Computed values

1. reaction Ru(C2H5)Cp(CO)2* → Ru(cyclo[CCHCHCHCH])(C2H5)(CO)2* + H* on Ru(0001) precovered with 5.0 O per nm², cell cross-section 1.59 nm^2: RPBE//rev-vdW-DF2 TS energy vs. gas-phase reactant 1.03 eV, change in transition-state energy from the clean surface, with both energies relative to the gas 0.89 eV
2. (CH3)2NNH2* → CH3N(CH2)NH2* + H* on Mo(110) precovered with 1.8 CH2CHCHCH2/nm², cell cross-section 1.12 nm^2: RPBE//rev-vdW-DF2 (remark: any barrier to entering the layer is left out) TS energy vs. gas-phase reactant 0.38 eV
3. reaction Rh(C2H4)2(Cp)* → Rh(cyclo[CCHCHCHCH])(C2H4)2* + H* on Rh(111) precovered with 1.3 (Cp) per nm², cell cross-section 1.57 nm^2: rev-vdW-DF2 (remark: this method missed its lab check on clean surfaces' barriers; any barrier to entering the layer is left out) TS energy vs. gas-phase reactant -0.60 eV